Formula & Case & Theory & Remark & Result \\
\hline
Mo((CH3)3CN)2(N(CH3)2)2 adsorbed on Si-terminated tetragonal MoSi2(112) precovered with 4.8 Cl per nm² & 1.65 nm² of surface per periodic cell & rev-vdW-DF2 & the surface itself rearranges; the layer rearranges into a higher form than its reference, and a lower one may exist & shortest bond from adsorbate Mo to surface Mo 3.44 Å; shortest bond from adsorbate N to surface Si 1.87 Å; longest C-C bond length within the adsorbate 1.54 Å; longest Mo-N bond length within the adsorbate 2.28 Å; longest C-N bond length within the adsorbate 1.49 Å \\
MoOCl$_3$ adsorbed on the Mo(110) surface precovered with 10.7 × 10^14 CO/cm² & 1.12 nm² of surface per periodic cell & rev-vdW-DF2 & an adsorbed state may be short-lived; it may split as it lands & shortest bond from adsorbate Mo to surface Mo 2.76 Å; shortest bond from adsorbate Cl to surface Mo 2.49 Å; shortest bond from adsorbate O to surface Mo 2.01 Å; longest Mo-Cl bond length within the adsorbate 2.49 Å; Mo-O bond length within the adsorbate 1.93 Å \\